Simulation summary

Al1 Mo1 Ru2 in Fm-3m by PBEsol → volume 14 Å^3/atom